DFT results

| Formula | Space group | System | Functional | Remark | Substitutional energy [eV] |
|---|---|---|---|---|---|
| CoSn2 | I4/mcm | Pb substituting for Sn, 1 in 16 | PBEsol | - | 0.7 |
| Al4TaTi | Cmcm, #63 | point defect Sc_Ti, 1 in 6 | PET-MAD-S 1.6 (machine-learned potential) | - | 0.1 |
| V2CaO4 | Cmcm, #63 | point defect Ni_V, 1 in 12 | r2SCAN+rVV10 | - | 2.6 |
| AgIrSc2 | P4/mmm, #123 | point defect In_Ir, 1 in 8 | r2SCAN | - | 1.0 |
| CuZrGe2 | P4/nmm, #129 | point defect As_Ge (4-fold site), 1 in 16 | r2SCAN+SOC | doubtful: it includes the strain energy of another functional's geometry | -0.7 |
| TaHfB4 | P6/mmm, #191 | point defect Sc_Hf, 1 in 4 | MACE-MPA-0 (machine-learned potential) | - | -0.1 |
| MgCdSSe | P3m1 | As substituting for S (next to 3 Cd and 1 Mg), 1 in 8 | r2SCAN+D4 | doubtful: it includes the strain energy of another functional's geometry | 2.9 |
| Fe4ScP2 | P4_2/mnm, #136 | point defect Cu_Fe, 1 in 16 | r2SCAN+rVV10 | doubtful: it includes the strain energy of another functional's geometry | 0.3 |
| Zn7S5Te2 | P1, #1 | point defect P_S (site 3 of 5), 1 in 10 | LDA | doubtful: it includes the strain energy of another functional's geometry | 2.0 |
| Ga2Rh3V | P4/mmm, #123 | point defect In_Ga, 1 in 8 | PBEsol | - | 1.0 |
| Ni3Ca2As4 | P4mm, #99 | point defect Pb_As (5-fold site), 1 in 16 | r2SCAN | doubtful | 1.4 |
| SnSiGe2 | P-4m2, #115 | point defect Pb_Si (site 2 of 2), 1 in 6 | PBEsol | - | 0.5 |